* a-Si3N4 with 4.3 NH2/nm² and 4.3 NH/nm², bis(ethylcyclopentadienyl)ruthenium adsorbed on a full inhibitor layer of 1,2-ethanedithiol (bound by ethanedithiol + NH2* → C2H5S2* + NH3; 3.4 per nm²), less one molecule per cell,, simulation cell cross-section 1.16 nm²: r2SCAN+rVV10 (remark: one patch of a glass that a learned potential made; the reference layer relaxed to a lower form; the slab has a lower form) shortest C–H distance between the molecule and the surface (C in the molecule, H in the surface) 2.45 Å, height of the precursor Ru atom above the topmost heavy atom of the undisturbed layer 1.8 Å, sum of the Bader net atomic charges over the adsorbed molecule -0.02 e
* α-cristobalite SiO2(101) slab terminated by single silanols at a coverage of 4.9 nm⁻², reaction O-H* + Ru(tmm)(CO)3 → O-Ru(CO)3(tmm·H)* (Ru(tmm)(CO)3 = tricarbonyl(trimethylenemethane)ruthenium) at a full inhibitor layer of (dimethylamino)trimethylsilane (bound by SiMe3(NMe2) + H* → SiC3H9* + C2H7N; 2.5 per nm²), simulation cell cross-section 1.63 nm²: optB88-vdW//r2SCAN+rVV10 (remark: not checked against measurements) reaction energy from the separated reactants to the adsorbed products 0.77 eV